- Cu4TeSe5 [I4/m]: DFT-PBEsol calculated band gap 0.0 eV
- Cu2ZnGaTe4 [I-4], -1% uniaxial strain along [100]: HSEsol calculated band gap 0.0 eV
- CaLaBiZrO6 [R3], lattice parameters set to SrLaBiZrO6 values: DFT-HSE06 calculated band gap 4.7 eV
- HfSn2TiS8 [C2/m]: DFT-HSE06 calculated band gap 1.0 eV
- C6H6INO [P21], under 1 GPa: r2SCAN+D3(BJ) calculated band gap 3.4 eV
- CdAsP [C2], under 2 GPa: SCAN+rVV10 calculated band gap 0.0 eV
- C16H4F10N4 [P-1], under 2 GPa: r2SCAN+rVV10 calculated band gap 2.1 eV
- Ti3S4Te2 [C2/m]: EV93 calculated band gap 0.0 eV